DFT results

Within PBEsol, Mo3IrRhAl3 (space group P3m1) (remark: doubtful: the average over energy may be far from the value at the Fermi level itself, and can even change the other way) is found to have a density of states within about 0.2 eV of the Fermi level of 0.515 states/eV per atom. BaMg₄SiSn₂ (space group P4/mmm) (cell parameters taken from BaMg₄Ge₂Si) was studied in r2SCAN, where its density of states within about 0.2 eV of the Fermi level equals 0.167 states/eV per atom. Within r2SCAN+D3(BJ), B₂BaMgO₅ (space group C2) (remark: without LO-TO splitting) is found to have a highest zone-center phonon frequency of 1382 cm-1. Within SCAN+rVV10, LuMoN₃ (space group Ama2) is found to have a formation energy of -1.10 eV/atom. H₂ILa (space group R-3m) (+3% shear deformation between [11-20] and [1-100]) was studied in r2SCAN+D3(BJ) (remark: without LO-TO splitting), where its highest zone-center phonon frequency equals 1058 cm-1. Within LDA, AlBrClI (space group P1) (remark: doubtful: it includes the strain energy of another functional's geometry) is found to have a formation energy of -1.39 eV/atom. F₃Pd (space group R-3c) was studied in optB88-vdW, where its density of states within about 0.2 eV of the Fermi level equals 0.745 states/eV per atom. Within HSE12s, CaCdSi (space group F-43m) is found to have a calculated smallest direct gap of 1.348 eV.